DFT results

When ZnTiAs2O6 in Pm, #6 is calculated with r²SCAN, the formation energy from the elements is -1.91 eV per atom.